| Crystal | System | Theory | Remark | Electron affinity χ [eV] |
|---|---|---|---|---|
| Cl4HgMg | sheet | PBE | - | 4.6 |
| Bi3AsSe6 | sheet, +4.8% uniaxial strain along a shortest lattice vector | PBE | doubtful | 5.4 |